DFT results

Calculations on GaAlP2 (R3m) (-1.5% biaxial strain in the (0001) plane) with PBE yield a lattice parameter a of 3.825 Å, a length of lattice vector c of 19.59 Å, a ρ_calc of 3.183 g/cm3, an average distance from each atom to its closest neighbor of 2.302 Å, a shortest bond length from P to its first coordination sphere of 2.225 Å and a longest P bond length in the first coordination shell of 2.383 Å.

With PBE+D3(BJ), we obtain for tetragonal palladium bismuth aluminum chloride Pd₃Bi₂AlCl₂ (I-4m2) (at 1 GPa) a lattice parameter a of 3.604 Å, a length of lattice vector c of 26.23 Å, a ρ_calc of 8.137 g/cm3, an average distance from each atom to its closest neighbor of 2.691 Å, a shortest bond length from Cl to its first coordination sphere of 2.765 Å and a longest Cl bond length in the first coordination shell of 2.765 Å.

With PBE+D3(BJ), we obtain for orthorhombic cadmium tin oxide CdSn₅O₆ (Pmm2) a lattice parameter a of 3.847 Å, a lattice parameter b of 11.43 Å, a length of lattice vector c of 4.672 Å, a ρ_calc of 6.481 g/cm3, an average distance from each atom to its closest neighbor of 2.196 Å and a shortest bond length from O to its first coordination sphere of 2.161 Å.

Calculations on orthorhombic scandium orthotantalate (Cmc2₁) (+2.4% uniaxial strain along [100]) with r2SCAN yield a lattice parameter a of 3.823 Å, a lattice parameter b of 15.39 Å, a length of lattice vector c of 5.212 Å, a ρ_calc of 6.277 g/cm3, an average distance from each atom to its closest neighbor of 1.968 Å and a shortest bond length from Sc to its first coordination sphere of 2.091 Å.